Simulation summary

1. Si surface vacancy on C11b MoSi₂(110) with Mo/Si termination, ideal bulk-truncated surface: r2SCAN + transition-state theory with r2SCAN vibrations (remark: this method missed its lab check on pure metals' adatoms; this ideal face wouldn't be stable in equilibrium) decimal logarithm of the defect diffusivity in cm²/s for surface migration across [1̄10] at 300 °C -8.4